ZnRhHf4 (No. 123), (001) plane strained biaxially by +1% by PBEsol → lowest optical-branch frequency at the BZ center (negative for an imaginary mode) 61.71 cm⁻¹
KNa3Te2 (P-4m2) by PET-OMat-S (machine-learned potential) → lowest optical-branch frequency at the BZ center (negative for an imaginary mode) 55.37 cm⁻¹
L21 SnCo2Ti by PBEsol → lowest optical-branch frequency at the BZ center (negative for an imaginary mode) 201.2 cm⁻¹
YAl5 (No. 123) by HSE06 → lowest optical-branch frequency at the BZ center (negative for an imaginary mode) 116.7 cm⁻¹
MgBe2SeS2 (Cc) by PBEsol → lowest optical-branch frequency at the BZ center (negative for an imaginary mode) 86.86 cm⁻¹
Pb3Ge2Si (No. 156) by PET-OMat-S (machine-learned potential) (remark: metallic, and in good metals electrons carry most of the heat; the lattice part leaves out scattering by electrons, so may be too high) → lowest optical-branch frequency at the BZ center (negative for an imaginary mode) 33.80 cm⁻¹, Tr(κ_L)/3 at 300 K 7.541 W/(m·K), in-plane (⊥ c) lattice thermal conductivity at 300 K 7.537 W/(m·K), κ_L,c(300 K) 7.547 W/(m·K), orientation-averaged phonon thermal conductivity at 300 K for isotopically pure material 7.628 W/(m·K)
NbMo3Se2Te6 (P3m1) by r²SCAN+rVV10 → lowest optical-branch frequency at the BZ center (negative for an imaginary mode) 15.09 cm⁻¹
L12 Ni3Pt (No. 221), biaxially strained by +2% in the (110) plane, cell otherwise fixed by PBEsol → lowest optical-branch frequency at the BZ center (negative for an imaginary mode) 144.4 cm⁻¹
WVNb (No. 129) by PBEsol → lowest optical-branch frequency at the BZ center (negative for an imaginary mode) 63.10 cm⁻¹, basal-plane ρ_e-ph at 300 K 12.57 uOhm cm, phonon-limited resistivity along the c axis at 300 K 26.47 uOhm cm, electron-phonon mass enhancement parameter λ 0.734, electron mean free path λ (300 K) 4.707 nm
CdSiF6 (No. 148), (10-10) plane strained biaxially by +1% by HSE06 → lowest optical-branch frequency at the BZ center (negative for an imaginary mode) 82.60 cm⁻¹
Ruddlesden-Popper ZrBa2O4, (001) plane strained biaxially by -1.5% by PBEsol → lowest optical-branch frequency at the BZ center (negative for an imaginary mode) 84.25 cm⁻¹, mean clamped-ion dielectric constant 4.580, n_∞ (orientational average) 2.140, optical anisotropy Δn (n_e − n_o) 0.022
Cd2RuZr3 (No. 123), cell parameters taken from Ti3RuCd2 by r2SCAN → lowest optical-branch frequency at the BZ center (negative for an imaginary mode) 81.40 cm⁻¹
Hf3Ir2Cu (P4/mmm) by r2SCAN → lowest optical-branch frequency at the BZ center (negative for an imaginary mode) 65.67 cm⁻¹
Cd2Hg2S3Se (No. 156) by PET-OMat-S (machine-learned potential) → lowest optical-branch frequency at the BZ center (negative for an imaginary mode) 23.05 cm⁻¹, Tr(κ_L)/3 at 300 K 1.650 W/(m·K), in-plane (⊥ c) lattice thermal conductivity at 300 K 1.801 W/(m·K), κ_L,c(300 K) 1.346 W/(m·K), orientation-averaged phonon thermal conductivity at 300 K for isotopically pure material 1.664 W/(m·K)
InSbGeTe4 (R3m) by r²SCAN+rVV10 → lowest optical-branch frequency at the BZ center (negative for an imaginary mode) 16.75 cm⁻¹
MoTi5 (No. 65), cell parameters taken from V5Mo by r2SCAN → lowest optical-branch frequency at the BZ center (negative for an imaginary mode) 87.33 cm⁻¹
Sn2CuSrSi (No. 107) by HSE12s → lowest optical-branch frequency at the BZ center (negative for an imaginary mode) 83.33 cm⁻¹
Al2PtMo (No. 123), cell parameters taken from MoCuAl2 by r2SCAN (remark: doubtful: differences from other cells or methods may come from unequal k-meshes, smearings or other settings) → lowest optical-branch frequency at the BZ center (negative for an imaginary mode) 125.1 cm⁻¹
TaBa2NaO5 (No. 71) by MACE-MPA-0 (machine-learned potential) → lowest optical-branch frequency at the BZ center (negative for an imaginary mode) -120.3 cm⁻¹
Bi3Mg4Cs (No. 123) by PBEsol → lowest optical-branch frequency at the BZ center (negative for an imaginary mode) 40.95 cm⁻¹
CsH2I (Pmmn) by r²SCAN+D3(BJ) → lowest optical-branch frequency at the BZ center (negative for an imaginary mode) -187.2 cm⁻¹, mean clamped-ion dielectric constant 2.708, n_∞ (orientational average) 1.645
KCl2 (No. 12) by HSE06 → lowest optical-branch frequency at the BZ center (negative for an imaginary mode) 41.87 cm⁻¹
γ-PbCsI3 (No. 62) by PBEsol → lowest optical-branch frequency at the BZ center (negative for an imaginary mode) 16.74 cm⁻¹
Cd2HgZnS4 (P3m1) by r2SCAN → lowest optical-branch frequency at the BZ center (negative for an imaginary mode) 23.89 cm⁻¹
PbCO2Cl (No. 12), (010) plane strained biaxially by -2% by PBEsol → lowest optical-branch frequency at the BZ center (negative for an imaginary mode) 36.81 cm⁻¹, mean clamped-ion dielectric constant 4.843, n_∞ (orientational average) 2.201
Sn2Pb2S3Se (No. 166) by r2SCAN → lowest optical-branch frequency at the BZ center (negative for an imaginary mode) -48.37 cm⁻¹
Zn2Cd3S3Te2 (R3m) by r2SCAN → lowest optical-branch frequency at the BZ center (negative for an imaginary mode) 25.81 cm⁻¹
RbAsS2 (No. 9) by SevenNet-0 (machine-learned potential) → lowest optical-branch frequency at the BZ center (negative for an imaginary mode) 29.21 cm⁻¹
In2ScLaO6 (No. 148) by SevenNet-l3i5 (machine-learned potential) → lowest optical-branch frequency at the BZ center (negative for an imaginary mode) 96.74 cm⁻¹
Cu5Nb (No. 216) by MACE-MPA-0 (machine-learned potential) → lowest optical-branch frequency at the BZ center (negative for an imaginary mode) 69.01 cm⁻¹
CdI2-type SiS2 (No. 164), +1.5% strain applied along the [11-20] axis by PBEsol+D3 → lowest optical-branch frequency at the BZ center (negative for an imaginary mode) 234.1 cm⁻¹
WPbF6 (No. 148) by vdW-DF → lowest optical-branch frequency at the BZ center (negative for an imaginary mode) 72.05 cm⁻¹